Simulation summary

H_i point defect near the interface of a-Al2O3 on a-InGaZnO4, amorphous Al2O3 layer, 0.1 Å away from interface 2, bonded to 1 oxygen when the charge is +1 and to 1 gallium when it is -1; HSE06 (remark: one site in one model; one charge is only metastable; the H stays a proton, with its electrons on the stack's own atoms; its depth differs with its charge; this method missed its lab check); (+1/0) charge transition level above the a-InGaZnO4 VBM: 5.25 eV; (+1/0) charge transition level below the CBM of amorphous InGaZnO4: -2.62 eV; (+1/0) charge transition level above the a-Al2O3 VBM: 5.11 eV; (+1/0) charge transition level below the CBM of amorphous Al2O3: 0.33 eV
missing O atom near the interface of amorphous SiO2 with amorphous InGaZnO4, distance to interface 1 = 0.3 Å, in a-SiO2, nearest neighbors 1 × In, 1 × Si, 1 × Zn; TASK (remark: one site in one model; a metastable level in HSE06; a nearby site is lower; a lower state of another sort isn't counted; not converged with the cell's size; the same calculation in HSE06 missed its lab check); (+2/+1) charge transition level above the a-InGaZnO4 VBM: 2.24 eV